{"compound": "HfMo2/ZnTe(110) Schottky junction", "method": "r²SCAN with HSE06 band edges", "remark": "this method failed its lab check", "n-type Schottky barrier [eV]": 0.78, "p-type Schottky barrier [eV]": 1.17}